Calculated properties

| compound | space group | functional | net magnetic moment μ [μB per atom] |
|---|---|---|---|
| rhombohedral FeF4 | R-3, no. 148 | r2SCAN+U+rVV10 | 0.00 |